Computed values

Task: estimate the r2SCAN result for Sm$_3$Rh$_4$Ge$_{13}$ (space group No. 223).
Answer: Bader partial charge averaged over Sm sites 1.58 e, Bader partial charge averaged over Rh sites -0.82 e and Bader partial charge averaged over Ge sites -0.11 e